Computed values

Q: What does r2SCAN+rVV10 give for a Fe substitutional on Ge (Fe(Ge)) in cristobalite-like GeSe₂ in I4̄2d?
A: The nearest-neighbor Fe-Se distance (charge state +1) is 2.31 angstrom, the magnitude of the Fe displacement from its lattice site for defect charge +1 is 0.13 angstrom, the nearest-neighbor Fe-Se distance (charge state 0) is 2.34 angstrom, the magnitude of the Fe displacement from its lattice site for defect charge 0 is 0.02 angstrom, the nearest-neighbor Fe-Se distance (charge state -1) is 2.38 angstrom and the magnitude of the Fe displacement from its lattice site for defect charge -1 is 0.01 angstrom.